r2SCAN predicts that cubic BAs (space group F-43m) (under a constant hydrostatic tension of 2 GPa, in shear on (111) along [11-2], other stresses relaxed, stress and strain counted from the hydrostatic state) has an ε⊥ (normal to the slip plane) at shear strain γ = 42% of 1.4 % and an ε⊥ (normal to the slip plane) at shear strain γ = 45.5% of 1.6 %.